Formula; System; Functional; Remark; Infrared intensity (per cell, field normal to the surface) [km/mol]
a-InGaZnO4 with 6.9 surface OH sites per nm²; "band of the Si-O stretch of O bonded to Ga and Si (mixed with the Ga-O stretch of O bonded to Ga and Si; one mode per cell) at the reacting site before the step O-H* + O-SiH2(NHtBu)* → (O)2SiH2* + tBuNH2 (earlier: SiH2(NHtBu)2 binds at O-H and loses NHtBu as tBuNH2), 1.2 nm² surface cell"; rev-vdW-DF2; "not checked against measurements; one small patch, and a learned potential made the glass"; 12
hydroxylated monoclinic HfO2(-111), with 2.3 terminal OH and 2.3 bridging OH per nm²; band of the O-H stretch of hydrogen-bonded OH bonded to two Hf (one mode per cell) at the reacting site before the step O-H* + O-Hf(OH)3* → (O)2Hf(OH)2* + H2O (earlier: HfCl4 binds at O-H and loses Cl as HCl, then H2O replaces the grafted group's Cl with OH, releasing HCl (three times)), 1.3 nm² cell; PBEsol; not checked against measurements; 39
clean Si(001)-2×1; band of the Sn-H stretch of SnH3 bonded to Ge (one mode per cell) at the reacting site after the step SnH4(g) → SnH3* + H* (at neighbouring atoms of two dimers in one row (bare Ge and bare Ge)), 2.4 nm² cell; PBEsol; "not checked against measurements; the product may have lower forms"; 7.0
SiO2(101) (α-cristobalite, 4.9 single silanols/nm²); "band of the O-H stretch of weakly hydrogen-bonded OH bonded to Si (3 modes per cell) at the reacting site after the step O-SiMe3* + Si2Cl6 → O-Si(SiCl3)Cl2* + SiMe3Cl (earlier: SiMe3(NMe2) binds at O-H and loses NMe2 as HNMe2; SiCl3 = trichlorosilyl), 1.6 nm² surface cell"; rev-vdW-DF2; "not checked against measurements; the product may have lower forms"; 110
bare Mo(110); band of the antisymmetric deformation of CH3 bonded to C (4 modes per cell) at the reacting site after the step Ru(dmbd)(CO)3 → Ru(dmbd)(CO)2* + CO* (dmbd = 2,3-dimethylbutadiene), 1.1 nm² cell; r2SCAN+rVV10; "not checked against measurements; the product may have lower forms"; 9.0
Ge(100)-(2×1):H with one H bonded to each Ge of every dimer; "band of the rock of CH3 bonded to N (the 3rd highest in wavenumber of 3 such; 6 modes per cell) at the reacting site after the step Ge-H* + Hf(NMe2)4 → Ge-Hf(NMe2)3* + HNMe2, 1.3 nm² surface cell"; r2SCAN+rVV10; "not checked against measurements; the product may have lower forms"; 2.3
β-Si3N4(0001) (OH: 6.0 nm⁻², NH: 6.0 nm⁻²); band of the Si-O stretch of OH bonded to Si (4 modes per cell) at the reacting site before the step O-H* + Hf(NMe2)4 → O-Hf(NMe2)3* + HNMe2, 1.5 nm² surface cell; r2SCAN+rVV10; not checked against measurements; 200
Ru(0001) (clean); "band of the antisymmetric N-C stretch of CH3 bonded to N (mixed with the rock of CH3 bonded to N; one mode per cell) at the reacting site before the step NMe2* → NMe* + CH3* (earlier: NMe2 is adsorbed alone), 1.0 nm² surface cell"; r2SCAN+rVV10; not checked against measurements; 0.0
hydroxylated α-Al2O3(0001) surface with 15.3 bridging OH groups per nm²; band of the O-H stretch of hydrogen-bonded OH bonded to three Al (one mode per cell) at the reacting site after the step O-SiMe3* + Al2Me6 → O-Al2Me5* + SiMe4 (earlier: SiMe3(NMe2) binds at O-H and loses NMe2 as HNMe2), 1.4 nm² surface cell; rev-vdW-DF2; "not checked against measurements; the product may have lower forms"; 3.2
Si0.5Ge0.5(100), with OH on each dimer's Si and H on its Ge, on alternate sides of the row; "band of the symmetric Hf-N stretch of N bonded to two C and Hf (mixed with the rock of CH3 bonded to N; symmetric N-C stretch of CH3 bonded to N; one mode per cell) at the reacting site after the step O-H* + Hf(NMe2)4 → O-Hf(NMe2)3* + HNMe2, 1.2 nm² cell"; rev-vdW-DF2; "not checked against measurements; one random arrangement of the alloy; the product may have lower forms"; 6.1